First-principles data

## KTl3Sb2Se6 (C2/m, no. 12)
r2SCAN+rVV10 results
electric field gradient Vzz at K: -2.08 ×10²¹ V/m²
(Vxx − Vyy)/Vzz at the K site: 0.43
magnitude of the K quadrupole coupling constant: 3.03 MHz
highest pure quadrupole resonance frequency of potassium: 1.56 MHz
electric field gradient Vzz at Sb: -11.7 ×10²¹ V/m²
(Vxx − Vyy)/Vzz at the Sb site: 0.07

## CoIr5 (Cmmm, no. 65), Ir-193 Mossbauer data
DFT (r2SCAN) results
mean isomer shift δ with respect to metallic iridium: 0.28 mm/s

## Cs2Rb5Au3O2 (I4/mmm, no. 139)
hybrid DFT (HSE06) results
computed E_gap: 1.32 eV

## Ag5PTe4Br2 (Amm2, no. 38)
r2SCAN+rVV10 results
formation energy relative to the convex hull: 45 meV per atom
cohesive energy of the solid: 2.84 eV atom⁻¹
ρ: 6.30 g/cc
formation energy with SOC: -0.136 eV atom⁻¹